Within MS-B86bl, an InHf₅(110) slab (space group P4/mmm) (film thickness 4.4 Å) (remark: doubtful: it includes the strain energy of another functional's geometry) is found to have a specific surface energy of 1.48 J/m^2. The neutral tin self-interstitial (Snᵢ) in SnPb₃S₄ (space group R-3m) (pure-element reservoirs, 32-atom supercell) was studied in r2SCAN+rVV10 (remark: doubtful: it includes the strain energy of another functional's geometry), where its ΔEf equals 2.73 eV. A neutral zinc vacancy (V(Zn)) (site 2 of 4) in Zn₇S₆Se (space group Imm2) (pure-element reservoirs, 28-atom supercell) was studied in DFT-PBEsol, where its ΔEf equals 4.09 eV. In7N2P3As2 (space group Cm) was studied in MACE-MPA-0 (machine-learned potential), where its K0 equals 69 GPa.